DFT results

CHC(C)O on the (211) surface of rhodium precovered with 16.9 oxygen atoms per nm², 1.07 nm² cell
functional: RPBE//rev-vdW-DF2
remark: the same calculation in rev-vdW-DF2 missed its lab check on clean surfaces; the surface itself rearranges; the layer rearranges into a higher form than its reference, and a lower one may exist; an adsorbed state may be short-lived; the layer has a lower arrangement that the search missed; may include a further rebuilding of the surface; the layer is metastable
formation energy taking CH4(g), H2O(g) and H2(g) as reference states: 7.36 eV
adsorption energy relative to that on the clean surface (positive = destabilized): 2.75 eV

NH2 on C6H6/Mo(110) at a precoverage of 1.7 C6H6/nm², 1.75 nm² cell
functional: optB88-vdW//rev-vdW-DF2
remark: the same calculation in rev-vdW-DF2 missed its lab check on clean surfaces
energy of formation from NH3(g) and H2(g): -1.18 eV

CH adsorbed on the Ru(0001) surface with 9.8 preadsorbed CH per nm², 1.02 nm² cell
functional: rev-vdW-DF2
remark: this method missed its lab check on clean surfaces
energy of formation from CH4(g) and H2(g): 0.78 eV
adsorption energy relative to that on the clean surface (positive = destabilized): 0.34 eV

O-site Cl dopant in a-InGaZnO4 (270 K/ps quench), at an O site originally bonded to Zn at 1.89 Å, Zn at 1.95 Å, Zn at 2.10 Å, In at 2.17 Å, Fermi level at the conduction band minimum, against ½Cl2 and ½O2
functional: r²SCAN
remark: a learned potential made the glass; not checked against measurements; one site in one model; includes a lasting rearrangement of the glass
defect formation energy E^f[X^q] for q = +1: 0.66 eV
defect formation energy E^f[X^q] for q = -1: 1.84 eV

N vacancy near the interface of Si3N4 deposited on the polar faces of Al0.25Ga0.75N, 2.3 Å into the amorphous Si3N4 from interface 2, the N face, (000-1), of Al0.25Ga0.75N against Si3N4, at a site bonded to 3 Si, Fermi level at the VBM of Al0.25Ga0.75N, against N2 molecules
functional: r²SCAN
remark: one site in one model; a nearby site is lower; a lower state of another sort isn't counted; the defect moves or rebonds away from this site; not checked against measurements
E^f (q = +1): 0.72 eV
E^f (q = 0): 3.16 eV

hydrogen adatom on the silicon-terminated Mo3Si(110) surface
functional: RPBE//rev-vdW-DF2
remark: the same calculation in rev-vdW-DF2 missed its lab check
formation energy w.r.t. H2 gas: 0.07 eV

H_i point defect near the interface of a-HfO2 on a-Al2O3, 0.8 Å into the amorphous Al2O3 from interface 2, bonded to 1 O at charge +1, bonded to 2 Hf at charge -1, Fermi level at the VBM of amorphous HfO2, against H2 molecules
functional: HISS
remark: one site in one model; its depth differs with its charge; not checked against measurements
E^f (q = +1): -3.57 eV

CH3C(CH2)(CH3)NH2 adsorbate on Cu(111)
functional: r2SCAN+rVV10//rev-vdW-DF2
remark: the same calculation in rev-vdW-DF2 missed its lab check
formation energy taking CH4(g), NH3(g) and H2(g) as reference states: 2.84 eV

H_i near the SiO2/4H-SiC interface, polar (0001) and (000-1) faces, 1.6 Å into the amorphous SiO2 from interface 1, the Si face, (0001), of 4H-SiC against SiO2, bonded to 1 O at charge +1, bonded to 1 Si at charge -1, Fermi level at the VBM of 4H-SiC, against H2 molecules
functional: HISS
remark: one site in one model; the H stays a proton, with its electrons on the stack's own atoms; not checked against measurements
E^f (q = 0): 2.40 eV